Calculated properties

r2SCAN gives D019 YAl3 (-3.6% (0001) biaxial strain, out-of-plane dimension fixed) a lowest ω_opt(Γ) (< 0 if imaginary) of 147.1 cm-1.
PET-OMAD-S (machine-learned potential) predicts that scandium aluminum nitride (ScAlN2) (space group P-3m1) (+1.5% (0001) biaxial strain, out-of-plane dimension fixed) has a lowest ω_opt(Γ) (< 0 if imaginary) of 117.3 cm-1.
MACE-MPA-0 (machine-learned potential) predicts that lead hafnium ruthenium oxide (Pb2HfRuO6) (space group Fm-3m) has a lowest ω_opt(Γ) (< 0 if imaginary) of -110.8 cm-1.
LDA predicts that CuPt-ordered In2PAs (-0.5% strain applied along the [0001] axis) has a lowest ω_opt(Γ) (< 0 if imaginary) of 45.84 cm-1.